First-principles data

Formula	Space group	System	Method	Volume per atom [Å3/atom]
V3Se4Te2	P3m1	-	rev-vdW-DF2	22.2
ZrNbW	Imma, orthorhombic	-	DFT (r2SCAN)	19.3
RhAg3Cu4	P2/m, monoclinic	-	DFT (r2SCAN)	14.0
Ir2Ga5	C2/c	-1% uniaxial strain along [010]	HSE03	16.2
BaCaAg2As2	P-3m1, trigonal	-	DFT (PBEsol)	24.1
YSc4Ir5	P4/mmm	-	DFT (PBEsol)	16.8
Sc3Se2S	Immm, orthorhombic	-	DFT (PBEsol)	18.9
BaLa2Nb2O9	I4/mmm, tetragonal	-	r2SCAN+D3(BJ)	14.0
Sn9C7	P3m1, trigonal	-	r2SCAN+rVV10	17.9
Ru6CuRhAl16	C2/m, monoclinic	-	DFT (r2SCAN)	13.8
YRh4Si6	I-42m, tetragonal	-	MS0	16.0
TaAu	P4/mmm	-	hybrid DFT (HSE06)	17.3